Computed values

| Compound | Case | Theory | Remark | Result |
|---|---|---|---|---|
| the reaction Rh(CH2CHCH2)(CO)2* → Rh(CO)2* + CH2CHCH2* on Si-terminated MnP-type RhSi(011) (axes b < a < c) precovered with 3.8 CH2CHCH2 per nm² | 1.58 nm² cell | harmonic transition-state theory on optB88-vdW//rev-vdW-DF2 | the same calculation in rev-vdW-DF2 missed its lab check on clean surfaces' barriers; the layer has a lower arrangement that the search missed; the saddle has no imaginary mode on a rigid slab; the surface itself rearranges; may be too fast, as any rise to the separated fragments isn't counted | log10 of the forward rate constant in s⁻¹ (200 °C) 11.4; log10 of the forward rate constant in s⁻¹ (300 °C) 12.0; log10 of the forward rate constant in s⁻¹ (400 °C) 12.4 |
| reaction Hf(N(CH3)2)4(NH2)* → Hf(N(CH3)2)4(NH)* + H* on Hf/N-terminated HfN(100) | - | harmonic transition-state theory on rev-vdW-DF2 | this method missed its lab check on barriers | log10 of the forward rate constant in s⁻¹ (200 °C) 2.1; log10 of the forward rate constant in s⁻¹ (300 °C) 4.0; log10 of the forward rate constant in s⁻¹ (400 °C) 5.4; log10 of the backward rate constant in s⁻¹ (300 °C, per site at unit coverages) -2.7 |
| step RhF6* + Al* → RhF5* + AlF* on Rh(111) with a preadsorbed Al coverage of 11.9 nm⁻² | slab area 1.01 × 10⁻¹⁴ cm² per cell | harmonic transition-state theory on rev-vdW-DF2 | this method missed its lab check on clean surfaces' barriers; it may split as it lands; the surface itself rearranges; the layer rearranges into a higher form than its reference, and a lower one may exist; the search may have missed a lower arrangement of the layer; the saddle is mainly another motion than the bond's breaking; may be too fast, as any rise to the separated fragments isn't counted; further bonds break past the saddle | log10 of the forward rate constant in s⁻¹ (200 °C, per site at unit coverages) 9.1; log10 of the forward rate constant in s⁻¹ (300 °C, per site at unit coverages) 9.7; log10 of the forward rate constant in s⁻¹ (400 °C, per site at unit coverages) 10.1 |
| the reaction Ru(acac)3* + O* → Ru(CH3C(O)CHC(CH2)O)(acac)2* + OH* on Ru(0001) precovered with 5.0 O per nm² | 1.59 nm² cell, acac: acetylacetonate | harmonic transition-state theory on r2SCAN+rVV10//rev-vdW-DF2 | the same calculation in rev-vdW-DF2 missed its lab check on clean surfaces' barriers; may be too fast, as any rise to the separated fragments isn't counted | log10 of the forward rate constant in s⁻¹ (200 °C, per site at unit coverages) 0.4; log10 of the forward rate constant in s⁻¹ (300 °C, per site at unit coverages) 2.6; log10 of the forward rate constant in s⁻¹ (400 °C, per site at unit coverages) 4.1 |
| reaction HfCp2* → Hf(cyclo[CCHCHCHCH])(Cp)* + H* on Si-terminated HfSi(210) (axes b < c < a) | - | harmonic transition-state theory on r2SCAN+rVV10//rev-vdW-DF2 | the same calculation in rev-vdW-DF2 missed its lab check on barriers | log10 of the forward rate constant in s⁻¹ (200 °C) 9.4; log10 of the forward rate constant in s⁻¹ (300 °C) 10.0; log10 of the forward rate constant in s⁻¹ (400 °C) 10.4; log10 of the backward rate constant in s⁻¹ (300 °C, per site at unit coverages) 3.9 |
| reaction Mo(cyclo[C(CH2)CHCHCHCHCH])(PhMe)* → Mo(PhMe)* + cyclo[C(CH2)CHCHCHCHCH]* on Mo(110) | - | harmonic transition-state theory on RPBE//rev-vdW-DF2 | an adsorbate's ring lies on the surface, and has nearly left its metal | log10 of the forward rate constant in s⁻¹ (200 °C) 7.8; log10 of the forward rate constant in s⁻¹ (300 °C) 8.8; log10 of the forward rate constant in s⁻¹ (400 °C) 9.5; log10 of the backward rate constant in s⁻¹ (300 °C, per site at unit coverages) 2.1 |
| reaction Al(Me-amd)Cl2* → AlCl2* + Me-amd* on Al/Cu-terminated θ-CuAl2(101) | Me-amd: N,N'-dimethylacetamidinate | harmonic transition-state theory on r2SCAN+rVV10//rev-vdW-DF2 | the same calculation in rev-vdW-DF2 missed its lab check on barriers | log10 of the forward rate constant in s⁻¹ (200 °C) 6.8; log10 of the forward rate constant in s⁻¹ (300 °C) 8.0; log10 of the forward rate constant in s⁻¹ (400 °C) 8.9; log10 of the reaction probability per collision from the gas (300 °C) 0.0 |
| the reaction Si2Cl6* → 2 SiCl3* on Si-terminated TaSi2(10-12) precovered with 5.2 I per nm² | 1.53 nm² cell | harmonic transition-state theory on rev-vdW-DF2 | this method missed its lab check on clean surfaces' barriers; only an estimate, as no saddle converged; may be too fast, as any rise to the separated fragments isn't counted | log10 of the forward rate constant in s⁻¹ (200 °C) -9.0; log10 of the forward rate constant in s⁻¹ (300 °C) -4.9; log10 of the forward rate constant in s⁻¹ (400 °C) -2.0; log10 of the reaction probability per collision from the gas (300 °C, if the layer doesn't block it) -17.3 |
| HCOOH* → CHOH* + O* on Ir(111) with 1.9 hfac ligands per nm² preadsorbed | 1.61 nm² cell, hfac: hexafluoroacetylacetonate | harmonic transition-state theory on RPBE//rev-vdW-DF2 | the reactant is unbound in this method, so this means little | log10 of the forward rate constant in s⁻¹ (200 °C) -4.7; log10 of the forward rate constant in s⁻¹ (300 °C) -1.9; log10 of the forward rate constant in s⁻¹ (400 °C) 0.1 |
| reaction RuCl2(CO)3* → RuCl2(CO)2* + CO* on Ru/Si-terminated CsCl-type RuSi(110) precovered with 5.1 Cl per nm² | slab area 0.97 × 10⁻¹⁴ cm² per cell | harmonic transition-state theory on optB88-vdW//rev-vdW-DF2 | the same calculation in rev-vdW-DF2 missed its lab check on clean surfaces' barriers; the surface itself rearranges; an adsorbed state may be short-lived; the saddle has no imaginary mode on a rigid slab; the layer rearranges into a higher form than its reference, and a lower one may exist; may be too fast, as any rise to the separated fragments isn't counted | log10 of the forward rate constant in s⁻¹ (200 °C) 4.7; log10 of the forward rate constant in s⁻¹ (300 °C) 6.1; log10 of the forward rate constant in s⁻¹ (400 °C) 7.0 |
| the reaction Ru(cyclo[C(CH2CH2)CHCHCHCH])(EtCp)* → Ru(EtCp)* + cyclo[C(CH2CH2)CHCHCHCH]* on Al/Ru-terminated RuAl(110) | - | harmonic transition-state theory on RPBE//rev-vdW-DF2 | an adsorbate's ring lies on the surface, and has nearly left its metal | log10 of the forward rate constant in s⁻¹ (200 °C) 6.9; log10 of the forward rate constant in s⁻¹ (300 °C) 8.1; log10 of the forward rate constant in s⁻¹ (400 °C) 8.9 |
| reaction Ti(cyclo[CCHCHCHCH])(Cp)* → Ti(Cp)* + cyclo[CCHCHCHCH]* on Si/Ti-terminated Ti5Si3(0001) | - | harmonic transition-state theory on r2SCAN+rVV10//rev-vdW-DF2 | the same calculation in rev-vdW-DF2 missed its lab check on barriers; run without spin, with rev-vdW-DF2's change with spin added; the program warned about an electronic state; an adsorbate's ring lies on the surface, and has nearly left its metal; the path may rise further; only an estimate, as no saddle converged | log10 of the forward rate constant in s⁻¹ (200 °C) 6.6; log10 of the forward rate constant in s⁻¹ (300 °C) 7.6; log10 of the forward rate constant in s⁻¹ (400 °C) 8.3 |
| the reaction Si3H8* → SiH3SiHSiH3* + H* on Si-terminated Mo3Si(110) precovered with 3.7 PF3 per nm² | 1.35 nm² cell | harmonic transition-state theory on r2SCAN+rVV10//rev-vdW-DF2 | the same calculation in rev-vdW-DF2 missed its lab check on clean surfaces' barriers; the layer rearranges into a higher form than its reference, and a lower one may exist; the barrier may be too high, as the path starts above the reactants' lowest state | log10 of the forward rate constant in s⁻¹ (200 °C) 4.5; log10 of the forward rate constant in s⁻¹ (300 °C) 6.0; log10 of the forward rate constant in s⁻¹ (400 °C) 7.1; log10 of the backward rate constant in s⁻¹ (300 °C, per site at unit coverages) 4.4 |
| dissociation of Ti(CH3)Cl3* into Ti(CH2)Cl3* and H* on the Si-terminated C54 TiSi2(111) surface precovered with 10.3 Cl atoms/nm² | slab area 1.36 × 10⁻¹⁴ cm² per cell | harmonic transition-state theory on rev-vdW-DF2 | this method missed its lab check on clean surfaces' barriers; the surface itself rearranges; the layer rearranges into a lower form than its reference; it may split as it lands; the layer has a lower arrangement that the search missed; counts from the reactant's rearranged layer; the top may be too high, as its layer is in a higher form than the reactant's; may include a further rebuilding of the surface; may be too fast, as any rise to the separated fragments isn't counted | log10 of the forward rate constant in s⁻¹ (200 °C) -7.0; log10 of the forward rate constant in s⁻¹ (300 °C) -3.8; log10 of the forward rate constant in s⁻¹ (400 °C) -1.6 |
| dissociation of adsorbed Rh(CH2CHCH2)(CO)2 into adsorbed Rh(CH2CHCH2)(CO) and CO on the Al/Rh-terminated RhAl(110) surface bearing 2.0 CH2CHCH2 per nm² | slab area 1.01 × 10⁻¹⁴ cm² per cell | harmonic transition-state theory on rev-vdW-DF2 | this method missed its lab check on clean surfaces' barriers; may be too fast, as any rise to the separated fragments isn't counted | log10 of the forward rate constant in s⁻¹ (200 °C) 9.9; log10 of the forward rate constant in s⁻¹ (300 °C) 10.5; log10 of the forward rate constant in s⁻¹ (400 °C) 11.0; log10 of the reaction probability per collision from the gas (300 °C, if the layer doesn't block it) 0.0 |
| dissociation of adsorbed Al(acac)(CH3)2 into adsorbed Al(acac)(CH3) and CH3 on Ni(111) | acac: acetylacetonate | harmonic transition-state theory on optB88-vdW//rev-vdW-DF2 | the same calculation in rev-vdW-DF2 missed its lab check on barriers; a pose with a barely broken bond is lower; DFT didn't follow the whole path | log10 of the forward rate constant in s⁻¹ (200 °C) 9.9; log10 of the forward rate constant in s⁻¹ (300 °C) 10.2; log10 of the forward rate constant in s⁻¹ (400 °C) 10.5 |
| SiH4(ads) → SiH3(ads) + H(ads) over EtCp-precovered (1.9 per nm²) Co/Si-terminated CoSi(100) | slab area 1.56 × 10⁻¹⁴ cm² per cell | harmonic transition-state theory on rev-vdW-DF2 | this method missed its lab check on clean surfaces' barriers; it may split as it lands; the saddle has no imaginary mode on a rigid slab; the saddle is mainly another motion than the bond's breaking | log10 of the forward rate constant in s⁻¹ (200 °C) 11.3; log10 of the forward rate constant in s⁻¹ (300 °C) 11.4; log10 of the forward rate constant in s⁻¹ (400 °C) 11.5 |
| formation of Cl* and H* from HCl* on Si-terminated tetragonal WSi2(112) precovered with 7.2 × 10¹⁴ N atoms/cm² | slab area 1.24 × 10⁻¹⁴ cm² per cell | harmonic transition-state theory on RPBE//rev-vdW-DF2 | the surface itself rearranges; an adsorbed state may be short-lived; the saddle has no imaginary mode on a rigid slab | log10 of the forward rate constant in s⁻¹ (200 °C) 9.6; log10 of the forward rate constant in s⁻¹ (300 °C) 9.9; log10 of the forward rate constant in s⁻¹ (400 °C) 10.2 |
| HBr* + O* → OH* + Br* step on the mixed Mo/Si-terminated tetragonal MoSi2 (110) surface | - | harmonic transition-state theory on optB88-vdW//rev-vdW-DF2 | the same calculation in rev-vdW-DF2 missed its lab check on barriers | log10 of the forward rate constant in s⁻¹ (200 °C, per site at unit coverages) 10.2; log10 of the forward rate constant in s⁻¹ (300 °C, per site at unit coverages) 10.5; log10 of the forward rate constant in s⁻¹ (400 °C, per site at unit coverages) 10.8; log10 of the backward rate constant in s⁻¹ (300 °C, per site at unit coverages) 4.4 |
| SiH2CH3* → CH3* + SiH2* step on the Ni/Si-terminated NiSi(010) slab (bulk axes ordered b < a < c) | - | harmonic transition-state theory on optB88-vdW//rev-vdW-DF2 | the same calculation in rev-vdW-DF2 missed its lab check on barriers; a bond is so stretched that an adsorbate may be little more than its pieces | log10 of the forward rate constant in s⁻¹ (200 °C) 3.7; log10 of the forward rate constant in s⁻¹ (300 °C) 5.3; log10 of the forward rate constant in s⁻¹ (400 °C) 6.4 |
| Al(CH3)2Cl(ads) → Al(CH3)Cl(ads) + CH3(ads) on CoAl(110) (Al/Co termination, Al precoverage 14.3 nm⁻²) | slab area 0.91 × 10⁻¹⁴ cm² per cell | harmonic transition-state theory on rev-vdW-DF2 | this method missed its lab check on clean surfaces' barriers; it may split as it lands; may be too fast, as any rise to the separated fragments isn't counted | log10 of the forward rate constant in s⁻¹ (200 °C) 12.5; log10 of the forward rate constant in s⁻¹ (300 °C) 12.7; log10 of the forward rate constant in s⁻¹ (400 °C) 12.8 |
| SiH3Cl* → SiH3* + Cl* on NiSi2(111), Si-terminated, 7.8 CO nm⁻² precoverage | slab area 1.15 × 10⁻¹⁴ cm² per cell | harmonic transition-state theory on RPBE//rev-vdW-DF2 | the surface itself rearranges; the layer rearranges into a lower form than its reference; an adsorbed state may be short-lived; the layer has a lower arrangement that the search missed; counts from the reactant's rearranged layer; the top may be too high, as its layer is in a higher form than the reactant's; the layer is metastable; the reactant is unbound in this method, so this means little | log10 of the forward rate constant in s⁻¹ (200 °C) -1.3; log10 of the forward rate constant in s⁻¹ (300 °C) 1.0; log10 of the forward rate constant in s⁻¹ (400 °C) 2.5 |
| reaction SiCl4* → SiCl3* + Cl* on Ni-terminated δ-Ni2Si(100) (axes b < a < c) precovered with 15.3 Si per nm² | slab area 1.05 × 10⁻¹⁴ cm² per cell | harmonic transition-state theory on optB88-vdW//rev-vdW-DF2 | the same calculation in rev-vdW-DF2 missed its lab check on clean surfaces' barriers | log10 of the forward rate constant in s⁻¹ (200 °C) 4.9; log10 of the forward rate constant in s⁻¹ (300 °C) 6.2; log10 of the forward rate constant in s⁻¹ (400 °C) 7.1; log10 of the backward rate constant in s⁻¹ (300 °C, per site at unit coverages) -1.7; log10 of the reaction probability per collision from the gas (300 °C) -4.7 |
| CH2C(C)CH2–H bond-breaking step CH3C(C)CH2* → CH2C(C)CH2* + H* on Al-terminated D023-ZrAl3(110) | - | harmonic transition-state theory on r2SCAN+rVV10//rev-vdW-DF2 | the same calculation in rev-vdW-DF2 missed its lab check on barriers | log10 of the forward rate constant in s⁻¹ (200 °C) 2.3; log10 of the forward rate constant in s⁻¹ (300 °C) 4.1; log10 of the forward rate constant in s⁻¹ (400 °C) 5.4; log10 of the backward rate constant in s⁻¹ (300 °C, per site at unit coverages) 3.2 |
| the reaction NH3* → NH2* + H* on Al-terminated NiAl(100) | - | harmonic transition-state theory on RPBE//rev-vdW-DF2 | - | log10 of the forward rate constant in s⁻¹ (200 °C) 4.8; log10 of the forward rate constant in s⁻¹ (300 °C) 6.2; log10 of the forward rate constant in s⁻¹ (400 °C) 7.1; log10 of the backward rate constant in s⁻¹ (300 °C, per site at unit coverages) -1.6; log10 of the reaction probability per collision from the gas (300 °C) -1.9 |
| the reaction AlCl3* → AlCl2* + Cl* on Al-terminated Al3Ti(110) precovered with 3.6 N(CH3)2 per nm² | 1.4 nm² cell | harmonic transition-state theory on r2SCAN+rVV10//rev-vdW-DF2 | the same calculation in rev-vdW-DF2 missed its lab check on clean surfaces' barriers; the barrier may be too high, as the path starts above the reactants' lowest state; may be too fast, as any rise to the separated fragments isn't counted | log10 of the forward rate constant in s⁻¹ (200 °C) -2.1; log10 of the forward rate constant in s⁻¹ (300 °C) 0.6; log10 of the forward rate constant in s⁻¹ (400 °C) 2.5; log10 of the reaction probability per collision from the gas (300 °C, if the layer doesn't block it) -0.5 |
| SiFCH3(a) → SiCH3(a) + F(a) on the Si-terminated (110) face of Mo5Si3 | - | harmonic transition-state theory on rev-vdW-DF2 | this method missed its lab check on barriers | log10 of the forward rate constant in s⁻¹ (200 °C) 4.6; log10 of the forward rate constant in s⁻¹ (300 °C) 6.0; log10 of the forward rate constant in s⁻¹ (400 °C) 7.0; log10 of the backward rate constant in s⁻¹ (300 °C, per site at unit coverages) 8.5 |
| the reaction Al(CH3)* → Al* + CH3* on Al-terminated Al3Ta(110) precovered with 17.2 Al per nm² | 1.4 nm² cell | harmonic transition-state theory on optB88-vdW//rev-vdW-DF2 | the same calculation in rev-vdW-DF2 missed its lab check on clean surfaces' barriers; the saddle has no imaginary mode on a rigid slab | log10 of the forward rate constant in s⁻¹ (200 °C) 4.1; log10 of the forward rate constant in s⁻¹ (300 °C) 5.4; log10 of the forward rate constant in s⁻¹ (400 °C) 6.3 |